{"formula": "Co6ZnGe", "sg": "P4/mmm", "case": "spins ferromagnetic", "xc": "HSE06 hybrid DFT", "remark": "doubtful", "volume [Å³ per atom]": 12.1}
{"formula": "trigonal TiTeSe", "sg": "P-3m1", "xc": "r2SCAN+rVV10", "volume [Å³ per atom]": 25.0}
{"formula": "tetragonal Y2InGa2Sb5", "sg": "I4mm", "xc": "r2SCAN meta-GGA", "volume [Å³ per atom]": 27.6}
{"formula": "rhombohedral LiBaCa3B3N6", "sg": "R-3m", "xc": "PET-MAD-S 1.6 (machine-learned potential)", "volume [Å³ per atom]": 13.5}
{"formula": "rhombohedral CdSrPBr", "sg": "R3m", "xc": "DFT (PBEsol)", "volume [Å³ per atom]": 27.9}
{"formula": "tetragonal RuCoSi", "sg": "P4/nmm", "xc": "MACE-MPA-0 (machine-learned potential)", "volume [Å³ per atom]": 12.1}
{"formula": "orthorhombic Ga3B2As5", "sg": "Imm2", "xc": "MS0", "volume [Å³ per atom]": 18.8}
{"formula": "rhombohedral Ni2CuIn4", "sg": "R-3m", "xc": "AM05", "volume [Å³ per atom]": 18.6}
{"formula": "hexagonal Zr6MnSn2", "sg": "P-62m", "case": "pressurized to 2 GPa", "xc": "DFT (PBEsol)", "volume [Å³ per atom]": 20.4}
{"formula": "rhombohedral Hf6CSb", "sg": "R-3", "xc": "MACE-MPA-0 (machine-learned potential)", "volume [Å³ per atom]": 19.8}
{"formula": "cubic Zr3Ga", "sg": "Pm-3m", "xc": "DFT-LDA", "volume [Å³ per atom]": 19.2}
{"formula": "cubic Ba4Al6O12Se", "sg": "I-43m", "xc": "r2SCAN meta-GGA", "volume [Å³ per atom]": 18.9}